DFT-LDA gives monoclinic Ag$_{2}$N$_{2}$C$_{2}$SO (Pm, monoclinic) (remark: doubtful: it includes the strain energy of another functional's geometry) an enthalpy of mixing ΔH$_{mix}$ from the P21/m end members AgNCO and AgNCS of 26.93 meV/atom.